Calculated properties

interface between Al0.8Y0.2O1.5 and GaN / dielectric-dependent PBE0 (remark: a learned potential made the glass) / calculated band-gap energy of the gate insulator: 6.89 eV
interface between ZrxSi1−xO2 (x = 0.9) and 4H-SiC / dielectric-dependent PBE0 (remark: a learned potential made the glass) / calculated band-gap energy of the gate insulator: 5.70 eV
interface between Zr0.6Al0.4O1.54N0.17 and GaN / dielectric-dependent PBE0 (remark: a learned potential made the glass) / calculated band-gap energy of the gate insulator: 5.55 eV
amorphous Al0.9La0.1O1.5 on 4H-SiC / dielectric-dependent PBE0 (remark: a learned potential made the glass) / calculated band-gap energy of the gate insulator: 7.07 eV
interface between Sr0.7Si0.3O1.3 and 4H-SiC / dielectric-dependent PBE0 (remark: a learned potential made the glass) / calculated band-gap energy of the gate insulator: 5.76 eV